Computed values

The (0001) surface of TaW3 in R-3m (3.7 Å film) was studied in GGA-PBE, where its E_vac − EF equals 4.09 eV.
An ultrathin sheet of C (+1.5% in-plane biaxial strain) was studied in GGA-PBEsol (remark: doubtful), where its E_vac − EF equals 4.44 eV.
The (112̄0) facet of Nb₂CN in P6̄m2 (film 7.4 angstroms in thickness) was studied in GGA-PBEsol, where its E_vac − EF equals 4.03 eV.
Within DFT-LDA, the (11-20) surface of AgAl in P-6m2 (4.5 Å film) is found to have an E_vac − EF of 4.63 eV.
Within r²SCAN, the (0001) facet of Te in P3₁21 (film 11.9 angstroms in thickness) is found to have an E_vac − EF of 5.65 eV. Measurements on Te (A8, P3121) find a work function of 4.73 eV (thermionic).
Within GGA-PBE, the (001) facet of CePtSi₂ in Cmcm (film 4.2 angstroms in thickness) is found to have an E_vac − EF of 4.10 eV.
Within DFT-LDA, the (001) facet of orthorhombic NiGe in Pnma (film 8.6 angstroms in thickness) is found to have an E_vac − EF of 4.59 eV.
The (001) facet of In in I4̄3d (film 9.0 angstroms in thickness) was studied in WC, where its E_vac − EF equals 3.85 eV. As measured, In (tetragonal, In type, I4/mmm) has a work function of 4.08 eV.
Within DFT-LDA, the (001) surface of AgCu6 in C2/m (5.7 Å film) is found to have an E_vac − EF of 4.56 eV.
Within GGA-PBE, the (101) surface of SrCo2As2 in I4/mmm (7.5 Å film) is found to have an E_vac − EF of 3.99 eV.
Within r²SCAN, a (111) thin film of Ru (thickness ≈ 13 Å) is found to have an E_vac − EF of 5.00 eV.
Within GGA-PBEsol, the (010) facet of CoNiGeSi in Pmc2₁ (film 17.7 angstroms in thickness) is found to have an E_vac − EF of 4.40 eV.